Computed values

| compound | system | theory | average length of the stretching bonds [Å] |
|---|---|---|---|
| alpha-cristobalite SiO2 (101) surface carrying 4.9 × 10¹⁴ single silanols/cm² | band of the O-H stretch of weakly hydrogen-bonded OH bonded to Si (one mode per cell) at the reacting site before the step O-MoCl4* + N2H4 → O-MoCl3(NHNH2)* + HCl (earlier: MoCl5 binds at O-H and loses Cl as HCl), simulation cell of 1.6 nm² | rev-vdW-DF2 | 0.979 |